First-principles data

LuNbO₄ (lutetium orthoniobate) (I4₁/amd); r²SCAN; E_form -3.29 eV atom⁻¹
Cs3Sn2Br9 (Pnma), no spin; r2SCAN+rVV10; E_form -1.41 eV atom⁻¹
MoAgCs₂Cl₆ (Fm3̄m); HSE06; E_form -1.48 eV atom⁻¹
LiRh (Pm-3m); r²SCAN; E_form 0.07 eV atom⁻¹
ScHgCsS₃ (P2₁/m); r2SCAN+rVV10; E_form -1.35 eV atom⁻¹
LiSnBr3 (R3c); r2SCAN+rVV10; E_form -1.17 eV atom⁻¹
Be₂IrCo (Fm3̄m); r²SCAN; E_form -0.41 eV atom⁻¹
NaBiTi2O6 (R3); r²SCAN; E_form -2.64 eV atom⁻¹
Sn2SCl2 (Fdd2); r²SCAN; E_form -0.80 eV atom⁻¹
ZrS₃C₂N₂ (C2/m); r2SCAN+rVV10; E_form -0.39 eV atom⁻¹
Cu₂IBr (Pnma); r2SCAN+D4; E_form -0.24 eV atom⁻¹
WTiLi₂O₆ (Pc); r²SCAN; E_form -2.65 eV atom⁻¹
Os₂Zr (I4/mmm); r²SCAN; E_form 0.16 eV atom⁻¹
InScO₂ (R3̄m); r2SCAN+rVV10; E_form -2.75 eV atom⁻¹
Hg₂SiF₆ (P3m1); r²SCAN; E_form -2.45 eV atom⁻¹
AgGeCl₃ (R3̄); PBE; E_form -0.68 eV atom⁻¹
RuMoZr₂ (Fm3̄m); PBE; E_form -0.27 eV atom⁻¹
Cu₂Mg₂GeSi (P4mm); r²SCAN; E_form -0.18 eV atom⁻¹
LaCaSb (I4/mmm); r2SCAN+rVV10; E_form -1.07 eV atom⁻¹
Nb₅N₇ (C2/m); r²SCAN; E_form -1.13 eV atom⁻¹
Sc₂H₂S (P3̄m1); r²SCAN; E_form -1.33 eV atom⁻¹
SrO (strontium monoxide) (P6₃/mmc); optB86b-vdW; E_form -2.86 eV atom⁻¹ [experimental value: SrO (rock salt, Fm-3m): formation enthalpy = -141 kcal/mol]
RuMnAs (Pnma); r²SCAN; E_form -0.36 eV atom⁻¹
In₆Y₇Lu₃ (P6̄2m); r²SCAN; E_form -0.50 eV atom⁻¹